Calculated properties

We ran r2SCAN+rVV10 on Li2PaI6 (P-31c) and found that its closest Li–I contact distance is 3.00 Å and its closest Pa–I contact distance is 3.03 Å.

We ran r²SCAN on FeNiSi (P-62m) and found that its closest Ni–Si contact distance is 2.24 Å and its closest Fe–Si contact distance is 2.41 Å.

When Pm₂Pb₂O₇ (Fd3̄m, No. 227) is calculated with r²SCAN, the closest Pb–O contact distance is 2.17 Å and the closest Pm–O contact distance is 2.35 Å.

When RuCuKF₆ (C2, No. 5) is calculated with r²SCAN, the closest Ru–F contact distance is 1.94 Å, the closest Cu–F contact distance is 1.95 Å and the closest K–F contact distance is 2.62 Å.

When TiCr₂NiO₆ (R3, No. 146) is calculated with r2SCAN+U, the closest Ti–O contact distance is 1.89 Å, the closest Cr–O contact distance is 1.96 Å and the closest Ni–O contact distance is 2.01 Å.

When K2InGaF6 (R-3) is calculated with r²SCAN, the closest Ga–F contact distance is 1.90 Å, the closest In–F contact distance is 2.64 Å and the closest K–F contact distance is 2.65 Å.

We ran r2SCAN+rVV10 on AgCl2 (C2/m) and found that its closest Ag–Cl contact distance is 2.46 Å.

We ran r²SCAN on TcSc₃Na₄O₈ (R3̄m, No. 166) and found that its closest Sc–O contact distance is 2.11 Å, its closest Tc–O contact distance is 2.13 Å and its closest Na–O contact distance is 2.39 Å.

When BiGa₂Ba₅ (I4/mcm, No. 140) is calculated with r²SCAN, the NN Ga–Ga separation is 2.59 Å, the closest Ba–Ga contact distance is 3.49 Å and the closest Ba–Bi contact distance is 3.76 Å.

When CsTlGeSe2S (P-1) is calculated with r2SCAN+rVV10, the closest Ge–S contact distance is 2.29 Å, the closest Ge–Se contact distance is 2.30 Å, the closest Tl–Se contact distance is 3.03 Å and the closest Cs–Se contact distance is 3.58 Å.

When CdNa₆Ge₂ (C2/m, No. 12) is calculated with r²SCAN, the closest Cd–Ge contact distance is 2.57 Å, the closest Na–Ge contact distance is 2.98 Å and the NN Na–Na separation is 3.11 Å.

We ran r²SCAN on AgSrBa₃ (Cm, No. 8) and found that its closest Sr–Ag contact distance is 3.37 Å and its closest Ba–Ag contact distance is 3.45 Å.

We ran r2SCAN+rVV10 on ZrPbTl₂Te₄ (C2/c, No. 15) and found that its closest Zr–Te contact distance is 2.90 Å, its closest Pb–Te contact distance is 3.19 Å and its closest Tl–Te contact distance is 3.34 Å.

We ran r²SCAN on Ca2LaMg3 (P4/mmm) and found that its closest Ca–Mg contact distance is 3.43 Å and its closest La–Mg contact distance is 3.48 Å.

We ran r²SCAN on MnVNb (Imma, No. 74) and found that its NN V–V separation is 2.47 Å, its closest V–Mn contact distance is 2.48 Å and its closest Nb–Mn contact distance is 2.88 Å.

We ran r²SCAN on Al₂Nb₄C (Fd3̄m, No. 227) and found that its closest Nb–C contact distance is 2.27 Å and its closest Nb–Al contact distance is 2.65 Å.